Calculated properties

[r2SCAN] HfMoNi2Si8 [P2/m, No. 10]: density of states N(E) averaged over approximately E_F ± 0.4 eV = 0.358 states/eV per atom
[PBE] Ge2PbSi [Pmm2, No. 25], phosphorus on the silicon site, 12.5% P doping (remark: doubtful): density of states N(E) averaged over approximately E_F ± 0.4 eV = 0.151 states/eV per atom
[HSE03] trigonal Te [P3121, No. 152], (0001) surface, 6.0 Å thick film: IP = 5.53 eV; vs experimental value: Te (P3121): ionisation energy 4.9 eV (photoemission threshold)
[AM05+U] ScLaBiFeO6 [R3] (remark: not the ground state): theoretical VBM–CBM gap = 2.23 eV
[r2SCAN] ordered Sc0.5Al0.5N [R-3m, No. 166], zinc on the aluminum site, on 1 of 8 sublattice sites: substitutional energy = 4.24 eV
[r²SCAN+rVV10] Ge2NbSi2W [Cm, No. 8], (010) surface, 4.9 Å thick film: vacuum work function = 4.82 eV
[PET-OMat-S (machine-learned potential)] AlSiY [Cmcm, No. 63], neutral antisite yttrium on the aluminum sublattice, 36-atom cell, μ_i = μ_i(pure element): E_form = 0.69 eV
[PBE] AlZr [P-6m2, No. 187], (11-20) surface, 10.8 Å thick film: density of states N(E) averaged over approximately E_F ± 0.2 eV = 0.790 states/eV per atom
[PBE+D3(BJ)] Bi2SSb2Te5 [Pm, No. 6], nanosheet, 2 layers thick: theoretical VBM–CBM gap = 0.49 eV
[r²SCAN+D3(BJ)] Mo2ReS8W [Pmm2, No. 25], phosphorus on the sulfur site (next to 1 Mo and 2 W), 6.25% P doping: lattice constant a = 3.197 Å, b = 12.01 Å, c lattice constant = 5.497 Å, average of the 3 shortest interatomic distances from the doping site = 2.427 Å, relative variation of the volume per atom = -1.489 %
[PET-OMat-S (machine-learned potential)] MoSi2C3 [Imm2] (remark: without LO-TO splitting): ω_max(Γ) = 744 cm⁻¹
[HSEsol] ordered Si0.25Ge0.75 [Cmcm, No. 63]: theoretical VBM–CBM gap = 0.91 eV
[PBE] quartz-type GeO2, neutral vacancy on the germanium sublattice, supercell of 27 atoms: net spin magnetization integrated over the cell = 4 Bohr magnetons, maximum site-projected spin moment = 0.828 Bohr magnetons
[HSE06@PBE] SnSiO4 [Cmmm], (010) surface, 9.8 Å film: theoretical VBM–CBM gap = 2.89 eV
[r2SCAN] AsS2SeTl3 [Cm, No. 8]: E_f = -0.40 eV per atom
[r2SCAN] calcite-type CO3Zn, neutral vacancy on the carbon sublattice, supercell of 40 atoms: net spin magnetization integrated over the cell = 4 Bohr magnetons, maximum site-projected spin moment = 1.116 Bohr magnetons
[PBE] HfZrO4 [P-4m2], neutral Zr vacancy, under +2.4% of biaxial strain in the (001) plane, 24-atom cell: avg. 1NN radial relaxation around the defect (+ outward, − inward) = 0.146 Å, largest host-atom relaxation distance = 0.213 Å
[MACE-MPA-0 (machine-learned potential)] BaFe2S3 [Cmcm, No. 63], (110) surface, 13.6 Å thick film: surface formation energy = 0.31 J m⁻²
[PET-MAD-S 1.6 (machine-learned potential)] AgAu4 [C2/m, No. 12], (001) surface, 12.3 Å thick film: surface formation energy = 1.01 J m⁻²
[HSE06@PBE] AgS3Ta [Pnma, No. 62], (001) surface, 6.1 Å thick film: theoretical direct gap E_g,dir = 1.591 eV
[AM05] Mg3Zn3TeSe5 [P31m]: directionally averaged hole effective mass (harmonic mean) = 0.349 m_0, mixing energy relative to MgZnTe2 and MgZnSe2 in the P3m1 structure = -10.38 meV/atom
[revPBE+D3(BJ)] BCa3N3 [P4/mmm, No. 123] (remark: doubtful: it includes the strain energy of another functional's geometry): E_f = -1.20 eV per atom
[LDA] TaNb3V2C6 [C2/m], (100) surface, 4.6 Å film: density of states N(E) averaged over approximately E_F ± 0.2 eV = 0.675 states/eV per atom
[SevenNet-l3i5+D3(BJ) (machine-learned potential)] CaCl2 [R-3m, No. 166], bromine on the chlorine site, on 1 of 32 sublattice sites: substitutional energy = 0.41 eV